DFT results

PtCu3 in No. 221
functional: revPBE
a: 3.753 Å
measured: a = 3.717 Å (cubic)

YNiAl2 in No. 63
functional: vdW-DF-cx
a: 4.032 Å
unit cell dimension b: 10.164 Å
c-axis length: 6.827 Å